Computed values

| compound | space group | case | observed | theory | remark | CBM depth below vacuum [eV] |
|---|---|---|---|---|---|---|
| AlIn$_4$P$_4$Sb(11-20) surface | Cm, #8 | 4.2 Å thick film | - | HSE06 | - | 3.43 |
| PbSe | P63/mmc | (10-10) surface, 7.3 Å film | PbSe (Fm-3m): electron affinity = 4.2 eV | HSE12+SOC | - | 4.18 |
| AuYSrSe$_3$ | - | (010)-cut slab, thickness ≈ 8 Å, indices referred to the ordered cell, S substituted for the outermost Se | - | PBEsol | - | 3.57 |
| In$_2$TeS$_4$(100) surface | I4/m, #87 | 7.3 Å thick film | - | HISS+SOC | - | 3.84 |
| Hf3S3Se2Te | - | neutral S-on-Se antisite in a sheet, 36-atom cell | - | r2SCAN | - | 4.85 |
| copper trifluoride (CuF$_3$) | - | neutral vacancy on the copper sublattice (V$_{\mathrm{Cu}}$) in a sheet, supercell of 32 atoms | - | r2SCAN | - | 9.17 |
| WSeTe | Pmmn, #59 | atomically thin sheet, 1L | - | r2SCAN-L | - | 3.62 |
| magnesium pyrovanadate (Mg$_2$V$_2$O$_7$) | C2/m, #12 | (110) slab, 15.1 Å thick film | - | r2SCAN | - | 4.73 |
| RbLi2F3 | Immm | (100) surface, 3.8 Å film | - | HISS | - | 0.76 |
| ZrRb$_2$Cl$_4$Br$_2$(010) surface | C2/m, #12 | 14.5 Å thick film | - | optPBE-vdW | - | 3.84 |
| HgCu$_2$GeS$_2$Te$_2$(110) surface | Fmm2, #42 | 11.6 Å thick film | - | HSE06 | - | 4.38 |
| barium manganese tetrafluoride (BaMnF$_4$) | Cmc2$_1$, #36 | (010) slab, 7.5 Å thick film | - | LDA+U | not the ground state | 1.96 |
| scandium oxide chloride (ScOCl) | - | atomically thin sheet | - | HSE06 | - | 3.32 |
| Rb2AsOF5 | I4mm | (100) surface, 8.9 Å film | - | r2SCAN+D3(BJ) | - | 2.39 |
| CuZnGaSe3 | Cm | (010) surface, 4.0 Å film | - | r2SCAN | - | 3.43 |
| HgCdS$_2$(100) surface | P-4m2, #115 | 6.2 Å thick film | - | LDA | - | 4.64 |
| BiSrO$_3$(11-20) surface | R-3, #148 | 12.2 Å thick film | - | r2SCAN+D3(BJ)-ATM | - | 3.84 |
| BaRuIrGe2 | I-4m2 | (100) surface, 8.5 Å film | - | r2SCAN | - | 3.77 |
| ZnHgMgTe$_3$(010) surface | Cm, #8 | 8.9 Å thick film | - | r2SCAN+D4 | - | 3.59 |
| Be$_2$SrN$_2$(100) surface | I4/mcm, #140 | 5.6 Å thick film | - | TASK | - | 1.33 |
| Al$_5$P$_3$As$_2$(100) surface | C2, #5 | 17.6 Å thick film | - | HLE17 | - | 5.24 |
| Ga$_2$In$_3$As$_5$(100) surface | C2, #5 | 9.4 Å thick film | - | r2SCAN+D3(BJ) | doubtful: the cells may differ in a second way, such as a distortion that only some of them made, so their differences needn't come from the stated change | 4.13 |
| CdNaRbO$_2$ | - | (001)-cut slab, ca. 7 Å thick, in the ordered crystal's own setting | - | r2SCAN | - | 2.11 |
| cobalt trichloride (CoCl$_3$) | - | neutral vacancy on the chlorine sublattice (V$_{\mathrm{Cl}}$) in a sheet, supercell of 32 atoms | - | LDA | doubtful | 5.86 |
| KClF$_6$(11-20) surface | R-3, #148 | 3.7 Å thick film | - | PBEsol | - | 5.25 |
| Cd$_2$P$_3$I(010) surface | C2/c, #15 | 4.6 Å thick film | - | HSE06 | - | 3.75 |
| In$_2$SiS$_3$ | P-1, #2 | atomically thin sheet, 3L | - | r2SCAN+rVV10 | doubtful: the k-points may have missed a band edge, or a crossing of bands | 2.98 |
| germanium oxide (GeO$_2$) | C2/m, #12 | (001) slab, 19.6 Å thick film | - | r2SCAN+rVV10 | doubtful: the cell isn't fully relaxed | 5.42 |
| InCd$_2$CuS$_4$(100) surface | I-42m, #121 | 11.3 Å thick film | - | PBEsol | - | 4.13 |
| Sn$_2$Pb$_2$MgSe$_5$(010) surface | Imm2, #44 | 12.0 Å thick film | - | r2SCAN | - | 3.41 |
| Li$_2$KAs(100) surface | Pmmn, #59 | 8.9 Å thick film | - | r2SCAN | - | 2.31 |
| NaLaTiO4 | P4/nmm | (100) surface, 9.4 Å film | - | r2SCAN+D3(BJ) | - | 2.04 |